| Compound | Method | Remark | Hopping rate per path in the easiest direction at 25 °C [s⁻¹] | Hopping rate per path in the easiest direction at 100 °C [s⁻¹] | Hopping rate per path in the easiest direction at 250 °C [s⁻¹] | Hopping rate per path in the easiest direction at 400 °C [s⁻¹] |
|---|---|---|---|---|---|---|
| lone Ir adatom on 3% biaxially compressed Cu(100) | transition-state theory on RPBE with r²SCAN+rVV10's prefactor | not checked against measurements | 3.2e-05 | 0.083 | 640 | 91000 |
| single Cu adatom on Ru(0001) with Pd in a quarter of its top layer | transition-state theory on RPBE with r²SCAN+rVV10's prefactor | not checked against measurements; the added element's arrangement is assumed | 3.2e+07 | 3e+08 | 3.7e+09 | 1.5e+10 |